DFT results

Calculations on BaLiSb (P63/mmc, no. 194) with SOGGA11-X yield a computed VBM–CBM gap of 2.6 eV.